DFT results

Heusler ScPt2In, r2SCAN-optimized geometry by PBEsol + Boltzmann transport with a constant mean free path (remark: not checked against measurements; the lattice has imaginary phonons at 295 K in one or more functionals) => transverse orbital magnetoresistance Δρ/ρ at Bλ = 100 T nm (averaged over three axes) 1.2 %, transverse orbital magnetoresistance Δρ/ρ at Bλ = 1000 T nm (averaged over three axes) 32 %, three-axis-averaged longitudinal orbital magnetoresistance at Bλ = 100 T·nm 0.38 %, three-axis-averaged longitudinal orbital magnetoresistance at Bλ = 1000 T·nm 9.0 %
cubic Y4RuCd [#216], r2SCAN-optimized geometry by PBEsol + Boltzmann transport with a constant mean free path (remark: not checked against measurements) => transverse orbital magnetoresistance Δρ/ρ at Bλ = 100 T nm (averaged over three axes) 7.3 %, transverse orbital magnetoresistance Δρ/ρ at Bλ = 1000 T nm (averaged over three axes) 170 %, three-axis-averaged longitudinal orbital magnetoresistance at Bλ = 100 T·nm 3.6 %, three-axis-averaged longitudinal orbital magnetoresistance at Bλ = 1000 T·nm 37 %
tetragonal Hf2PdSb3 [#115], r2SCAN-optimized geometry by r2SCAN + Boltzmann transport with a constant mean free path (remark: not checked against measurements) => transverse orbital magnetoresistance Δρ/ρ at Bλ = 100 T nm (averaged over three axes) 3.0 %, transverse orbital magnetoresistance Δρ/ρ at Bλ = 1000 T nm (averaged over three axes) 74 %, three-axis-averaged longitudinal orbital magnetoresistance at Bλ = 100 T·nm 1.3 %, three-axis-averaged longitudinal orbital magnetoresistance at Bλ = 1000 T·nm 12 %
cubic Pt3Bi2Se2 [#199], r2SCAN-optimized geometry by LAK + Boltzmann transport with a constant mean free path (remark: not checked against measurements) => transverse orbital magnetoresistance Δρ/ρ at Bλ = 100 T nm (averaged over three axes) 1.2 %, transverse orbital magnetoresistance Δρ/ρ at Bλ = 1000 T nm (averaged over three axes) 56 %, three-axis-averaged longitudinal orbital magnetoresistance at Bλ = 100 T·nm 0.64 %, three-axis-averaged longitudinal orbital magnetoresistance at Bλ = 1000 T·nm 18 %
orthorhombic HfIrGe [#62], geometry optimized at the r²SCAN level, axis convention b < a < c by LAK + Boltzmann transport with a constant mean free path (remark: not checked against measurements) => transverse orbital magnetoresistance Δρ/ρ at Bλ = 100 T nm (averaged over three axes) 1.0 %, transverse orbital magnetoresistance Δρ/ρ at Bλ = 1000 T nm (averaged over three axes) 34 %, three-axis-averaged longitudinal orbital magnetoresistance at Bλ = 100 T·nm 0.76 %, three-axis-averaged longitudinal orbital magnetoresistance at Bλ = 1000 T·nm 20 %
rhombohedral ordered Mg0.75Hg0.25 [#155], r2SCAN-optimized geometry by r2SCAN+SOC + Boltzmann transport with a constant mean free path (remark: not checked against measurements) => transverse orbital magnetoresistance Δρ/ρ at Bλ = 100 T nm (averaged over three axes) 8.6 %, transverse orbital magnetoresistance Δρ/ρ at Bλ = 1000 T nm (averaged over three axes) 150 %, three-axis-averaged longitudinal orbital magnetoresistance at Bλ = 100 T·nm 4.5 %, three-axis-averaged longitudinal orbital magnetoresistance at Bλ = 1000 T·nm 56 %
hexagonal YPtIn [#189], r2SCAN-optimized geometry by HSE06 + Boltzmann transport with a constant mean free path (remark: not checked against measurements) => transverse orbital magnetoresistance Δρ/ρ at Bλ = 100 T nm (averaged over three axes) 2.5 %, transverse orbital magnetoresistance Δρ/ρ at Bλ = 1000 T nm (averaged over three axes) 50 %, three-axis-averaged longitudinal orbital magnetoresistance at Bλ = 100 T·nm 1.2 %, three-axis-averaged longitudinal orbital magnetoresistance at Bλ = 1000 T·nm 18 %
orthorhombic Ca2Pd2Ag [#71], structure optimized with r2SCAN, axes chosen so that c > b > a by PBEsol + Boltzmann transport with a constant mean free path (remark: not checked against measurements) => transverse orbital magnetoresistance Δρ/ρ at Bλ = 100 T nm (averaged over three axes) 0.83 %, transverse orbital magnetoresistance Δρ/ρ at Bλ = 1000 T nm (averaged over three axes) 33 %, three-axis-averaged longitudinal orbital magnetoresistance at Bλ = 100 T·nm 0.27 %, three-axis-averaged longitudinal orbital magnetoresistance at Bλ = 1000 T·nm 8.8 %
orthorhombic Ta3S2 [#39], crystal structure from r2SCAN, cell edges c, a, b in order of increasing length by PBEsol + Boltzmann transport with a constant mean free path (remark: not checked against measurements; its Fermi surface is small, so slight doping could change this greatly) => transverse orbital magnetoresistance Δρ/ρ at Bλ = 100 T nm (averaged over three axes) 5.0 %, transverse orbital magnetoresistance Δρ/ρ at Bλ = 1000 T nm (averaged over three axes) 150 %, three-axis-averaged longitudinal orbital magnetoresistance at Bλ = 100 T·nm 2.7 %, three-axis-averaged longitudinal orbital magnetoresistance at Bλ = 1000 T·nm 38 %
epsilon-Ti2N [#136], r2SCAN-optimized geometry by HSE06 + Boltzmann transport with a constant mean free path (remark: not checked against measurements) => transverse orbital magnetoresistance Δρ/ρ at Bλ = 100 T nm (averaged over three axes) 1.2 %, transverse orbital magnetoresistance Δρ/ρ at Bλ = 1000 T nm (averaged over three axes) 37 %, three-axis-averaged longitudinal orbital magnetoresistance at Bλ = 100 T·nm 0.68 %, three-axis-averaged longitudinal orbital magnetoresistance at Bλ = 1000 T·nm 22 %
La5Ni2Al3 [Cmcm], r2SCAN structure, axes b < c < a by r2SCAN + Boltzmann transport with a constant mean free path (remark: not checked against measurements) => transverse orbital magnetoresistance Δρ/ρ at Bλ = 100 T nm (averaged over three axes) 4.3 %, transverse orbital magnetoresistance Δρ/ρ at Bλ = 1000 T nm (averaged over three axes) 81 %, three-axis-averaged longitudinal orbital magnetoresistance at Bλ = 100 T·nm 2.2 %, three-axis-averaged longitudinal orbital magnetoresistance at Bλ = 1000 T·nm 34 %
hexagonal KAu5 [#191], r2SCAN-optimized geometry by r2SCAN+SOC + Boltzmann transport with a constant mean free path (remark: not checked against measurements) => transverse orbital magnetoresistance Δρ/ρ at Bλ = 100 T nm (averaged over three axes) 1.9 %, transverse orbital magnetoresistance Δρ/ρ at Bλ = 1000 T nm (averaged over three axes) 47 %, three-axis-averaged longitudinal orbital magnetoresistance at Bλ = 100 T·nm 0.90 %, three-axis-averaged longitudinal orbital magnetoresistance at Bλ = 1000 T·nm 19 %
hexagonal LiPt3B [#189], r2SCAN-optimized geometry by r2SCAN+SOC + Boltzmann transport with a constant mean free path (remark: not checked against measurements) => transverse orbital magnetoresistance Δρ/ρ at Bλ = 100 T nm (averaged over three axes) 3.0 %, transverse orbital magnetoresistance Δρ/ρ at Bλ = 1000 T nm (averaged over three axes) 67 %, three-axis-averaged longitudinal orbital magnetoresistance at Bλ = 100 T·nm 1.6 %, three-axis-averaged longitudinal orbital magnetoresistance at Bλ = 1000 T·nm 30 %
monoclinic Ca5Au4 [#14], crystal structure from r2SCAN, cell edges c, a, b in order of increasing length by HSE06 + Boltzmann transport with a constant mean free path (remark: not checked against measurements) => transverse orbital magnetoresistance Δρ/ρ at Bλ = 100 T nm (averaged over three axes) 5.1 %, transverse orbital magnetoresistance Δρ/ρ at Bλ = 1000 T nm (averaged over three axes) 96 %, three-axis-averaged longitudinal orbital magnetoresistance at Bλ = 100 T·nm 3.1 %, three-axis-averaged longitudinal orbital magnetoresistance at Bλ = 1000 T·nm 40 %
tetragonal BaIr2P2 [#139], r2SCAN-optimized geometry by r2SCAN + Boltzmann transport with a constant mean free path (remark: not checked against measurements) => transverse orbital magnetoresistance Δρ/ρ at Bλ = 100 T nm (averaged over three axes) 0.65 %, transverse orbital magnetoresistance Δρ/ρ at Bλ = 1000 T nm (averaged over three axes) 25 %, three-axis-averaged longitudinal orbital magnetoresistance at Bλ = 100 T·nm 0.28 %, three-axis-averaged longitudinal orbital magnetoresistance at Bλ = 1000 T·nm 11 %
hexagonal ScRuSi, r2SCAN-optimized geometry by LAK + Boltzmann transport with a constant mean free path (remark: not checked against measurements) => transverse orbital magnetoresistance Δρ/ρ at Bλ = 100 T nm (averaged over three axes) 1.4 %, transverse orbital magnetoresistance Δρ/ρ at Bλ = 1000 T nm (averaged over three axes) 52 %, three-axis-averaged longitudinal orbital magnetoresistance at Bλ = 100 T·nm 0.96 %, three-axis-averaged longitudinal orbital magnetoresistance at Bλ = 1000 T·nm 29 %